With RPBE, we obtain for three-coordinated Si defect (2 × Si, 1 × O neighbors) near the interface of Si(001) with HfSiO₄ (0.7 Å into the Si from interface 1, the upper (001) face of Si against HfSiO4, total charge 0, reaction: Si• + H2O → Si-OH + H) (remark: one path at one site in one model; the start was held apart, and is no minimum; the released atom ends up bonded, not free; the path dips below its start; not checked against measurements) a ΔE_IS vs. DB⁰ + H₂O(g) of 0.46 eV.

Calculations on the Ge_2Si≡Ge• defect near the interface of SiO₂ on unstrained Si₀.₂₅Ge₀.₇₅(001) (0.5 Å into the Si0.25Ge0.75 from interface 2, total charge 0, reaction: Ge• + H2O → Ge-OH + H) with LC-ωPBE (remark: one path at one site in one model; the released atom ends up bonded, not free; an end point may not be fully relaxed; not checked against measurements) yield a ΔE_IS vs. DB⁰ + H₂O(g) of -0.05 eV.